Simulation summary

Mg2Zn2Se3Te (Cm) by optPBE-vdW (remark: doubtful: it includes the strain energy of another functional's geometry) -> E_form -0.9 eV per atom
Cu2ZnSnSe3S (Cm) by GGA-PBEsol (remark: without LO-TO splitting) -> maximum zone-center phonon frequency (no LO-TO splitting) 305 cm⁻¹
OsO2 (No. 205) by r²SCAN -> Poisson's ratio (Voigt–Reuss–Hill average) 0.290, speed of sound (longitudinal, polycrystalline) 6.708 km/s, aggregate shear-wave velocity VS 3.650 km/s, Debye temperature (elastic) 566.5 K
omega-phase Nb, uniaxially strained by +3% along [1-100], zero transverse strain by HSE06 (remark: without LO-TO splitting) -> maximum zone-center phonon frequency (no LO-TO splitting) 190 cm⁻¹